First-principles data

With HSE06, we obtain for Mg7CoGe6O21 in No. 1 (two solute atoms far from each other) a calculated ε(lowest unoccupied) − ε(highest occupied) of 2.852 eV, a total spin moment per cell of 2 μ_B and a maximum spin magnetic moment on a single atom of 1.219 μ_B.

Calculations on In7GaAl2P8Sb2 in No. 6 with MACE-MPA-0+D3(BJ) (machine-learned potential) yield an E_f of -0.18 eV per atom.

With PET-OMat-S (machine-learned potential), we obtain for Y substituting for Sc (6-fold site) in Sc8C3NS3 in R-3m (1 in 16) an energy of substitution of 0.49 eV.

With r²SCAN, we obtain for a neutral missing Ge atom (next to 4 Sn) in SnGe3Si in No. 1 (supercell size: 30 atoms) a mean density of states in a window of roughly ±0.4 eV centred on E_F of 0.203 states/eV per atom.

Calculations on SrBe2N2 in I4/mcm with SG4 yield an E_f of -1.03 eV per atom.

With r2SCANh, we obtain for S-site Se (site 3 of 3) in gadolinium sesquisulfide in No. 62 (sublattice concentration 1/24) a calculated largest spacing between adjacent energy levels near the Fermi level of 1.164 eV, a calculated ε(lowest unoccupied) − ε(highest occupied) of 1.164 eV, a total spin moment per cell of 112 μ_B and a maximum spin magnetic moment on a single atom of 7.019 μ_B. In experiments on undoped Gd2S3 (phase not stated), the band gap is 2.55 eV.

Calculations on La3Au2 in No. 69 with r²SCAN yield a volume per atom of 28.8 A^3/atom.

With SCAN+rVV10, we obtain for RhSbO4 in No. 14 a calculated largest spacing between adjacent energy levels near the Fermi level of 1.032 eV and a calculated ε(lowest unoccupied) − ε(highest occupied) of 1.032 eV.

Calculations on Mn2Rh3Sb(10-10) surface in No. 164 (film 3.8 angstroms in thickness) with GGA-PBEsol yield a mean NN distance of 2.498 Å, a slab thickness d between the centres of the outermost atoms of 2.486 Å and a closest atom–atom distance of 2.436 Å.

Calculations on Y4RuIr in No. 15 with SCAN+rVV10 yield a mean density of states in a window of roughly ±0.4 eV centred on E_F of 0.760 states/eV per atom.

Calculations on Pb substituting for Al (next to 6 Al, 3 Co, 4 Ir and 1 Pt) in Ir2Co2PtAl5 in P-1 (1 in 15) with r²SCAN yield a mean density of states in a window of roughly ±0.4 eV centred on E_F of 0.324 states/eV per atom.

With r2SCAN+SOC, we obtain for a neutral missing Ru atom in Nb2RuIr9 in No. 123 (48-site supercell, all Δμ = 0 relative to the elemental phases) (remark: doubtful: it includes the strain energy of another functional's geometry) a defect formation energy of 1.07 eV.

With HSE06, we obtain for a neutral missing F atom in BaMnPF in No. 129 (supercell size: 32 atoms) a total spin moment per cell of 31.5 μ_B and a maximum spin magnetic moment on a single atom of 3.582 μ_B.

Calculations on TiNiAg(110) surface in No. 107 (film 13.4 angstroms in thickness) with MACE-MPA-0 (machine-learned potential) yield a surface energy of 1.41 J m-2.

With N12, we obtain for a neutral missing As atom in B3P2As in No. 156 (supercell size: 24 atoms) (remark: doubtful: the cell, or its vacuum, may be too small for this result) a calculated largest spacing between adjacent energy levels near the Fermi level of 0.366 eV and a calculated ε(lowest unoccupied) − ε(highest occupied) of 0.366 eV.

With HSE12s, we obtain for Au2PdSn in I-4m2 a calculated E_g of 0.00 eV.

Calculations on Ca2Ag3In2(001) surface in No. 12 (film 19.6 angstroms in thickness) with SCAN+rVV10 yield a work function φ of 4.01 eV.

With r2SCAN+rVV10, we obtain for Se-site P (site 2 of 3) in Ta2PdSe6 in No. 12 (sublattice concentration 1/18) (remark: doubtful: it includes the strain energy of another functional's geometry) an energy of substitution of 1.39 eV.

Calculations on a neutral missing Ru atom in Ba3Ru2BiO9 in No. 164 (30-site supercell, all Δμ = 0 relative to the elemental phases) with mBEEF (remark: doubtful: it includes the strain energy of another functional's geometry) yield a defect formation energy of 3.32 eV.

With HISS, we obtain for a neutral Au vacancy (next to 4 Au, 3 Cu and 5 Pd) in Pd3Au4Cu in C2/m (32-atom cell) (remark: doubtful: the average over energy may be far from the value at the Fermi level itself, and can even change the other way) a mean density of states in a window of roughly ±0.4 eV centred on E_F of 0.231 states/eV per atom.

Calculations on the (001) surface of TaPt3Ni in C2/c (8.9 Å film) with r2SCAN+rVV10 yield a work function φ of 5.25 eV.

With r²SCAN, we obtain for Zn-site Ga in Ca2Rh3Zn in No. 166 (sublattice concentration 1/4) an energy of substitution of -0.79 eV.

With GGA-PBEsol, we obtain for Al substituting for Mg in Mg2NiCu3 in R-3m (1 in 8) an energy of substitution of -0.09 eV.

Calculations on Sn3GeS4Se2Te2 in No. 8 with LDA yield a mean density of states in a window of roughly ±0.4 eV centred on E_F of 0.146 states/eV per atom.